Calculated properties

When hexagonal close-packed Zr is calculated with PBEsol+SOC, the D(E) averaged from about 0.4 eV below to about 0.4 eV above E_F is 1.131 states/eV per atom.